1. rhombohedral Ti4Hf4C5 (R3m, #160), Si substitutional on C (site 3 of 3), on 1 of 10 sublattice sites: r²SCAN a 6.399 Å, c-axis lattice parameter 16.08 Å, mean dopant–neighbour distance over the 6 closest atoms 2.490 Å, relative variation of the volume per atom 5.422 %
2. Ga3Al3B2P8 (R3m), Si substituting for Ga (site 2 of 3), 16.7% Si: TM (remark: doubtful) net spin magnetisation per cell 0.227 μB, maximum atom-resolved spin moment 0.012 μB
3. cubic MgCa3N (Pm-3m, #221): HISS DOS within ~0.4 eV of E_F 0.470 states/eV per atom
4. monoclinic AlGa5N2As4 (Cm, #8), Ge substitutional on As (site 4 of 4), on 1 of 12 sublattice sites: GGA-PBEsol (remark: doubtful: it relaxed to a cell whose proportions differ from the given one's by over 8%) DOS within ~0.4 eV of E_F 0.107 states/eV per atom
5. orthorhombic SnYSe2O (Cmme, #67), Lu substitutional on Y, on 1 of 6 sublattice sites: optB88-vdW DOS within ~0.4 eV of E_F 0.222 states/eV per atom
6. Ti2AgAl5 (P4/mmm), Fe substituting for Al (next to 8 Al and 4 Ti), 1 in 20: GGA-PBEsol DOS within ~0.4 eV of E_F 0.491 states/eV per atom, spin polarisation of the electronic states near the Fermi level -9.36 %, net spin magnetisation per cell 1.869 μB, maximum atom-resolved spin moment 1.930 μB
7. VMoMn4 (F-43m), Fe substituting for Mn, 1 in 16: GGA-PBEsol energy of substitution 0.0 eV
8. rhombohedral Al6Ni(10-11) surface (R-3, #148), 13.8 Å thick film: PET-OMat-S (machine-learned potential) surface energy 0.9 J/m2
9. rhombohedral SnPb6Te7 (R-3, #148), Bi substitutional on Te (next to 5 Pb and 1 Sn), on 1 of 14 sublattice sites: LDA (remark: doubtful: the cells may differ in a second way, such as a distortion that only some of them made, so their differences needn't come from the stated change) energy of substitution 1.0 eV
10. cubic VAu3Se4 (P-43m, #215), S substitutional on Se, on 1 of 16 sublattice sites: HSE theoretical largest gap near E_F 1.259 eV, theoretical E_LUMO − E_HOMO 1.259 eV
11. cubic NbHfBa2O6 (Fm-3m, #225): LDA (remark: doubtful: it includes the strain energy of another functional's geometry) heat of formation -3.5 eV atom⁻¹
12. orthorhombic Co2La5Te (Fmmm, #69), I substitutional on Te, on 1 of 4 sublattice sites: r²SCAN energy of substitution 1.0 eV